HSE06 gives Ga2In4P3As3 (P-4m2) a theoretical widest gap near the Fermi level of 1.058 eV and a theoretical gap between filled and empty levels of 1.058 eV.

PBEsol predicts that ScYLa2O6 (P2_1/c) has a volume of 14 Å³ per atom.

r²SCAN+SOC gives a neutral silicon self-interstitial (Si_i) in CuPt3Sc2Si4 (P-4m2) (40-atom cell, from the pure elements) a formation energy of 2.5 eV.

HSE06 gives antimony substituting for tellurium (Sb_Te) (next to 3 Ba, 2 Ca and 1 Sr) in ordered Ba0.5Sr0.25Ca0.25Te (P2/m) (1 in 16) a theoretical widest gap near the Fermi level of 1.030 eV, a theoretical gap between filled and empty levels of 0.752 eV, a net spin moment of the cell of 1 μB and a largest spin moment on one atom of 0.444 μB.